{"compound": "tetragonal Rh2PtNi intermetallic", "space_group": "P4/mmm", "system": "aluminum on the nickel site (Al_Ni), 1-in-8 replacement", "method": "PBEsol+DMFT", "maximum dynamically screened moment of a d shell in the paramagnetic state [μ_B]": 0.366, "largest instantaneous d-shell magnetic moment [μ_B]": 1.284}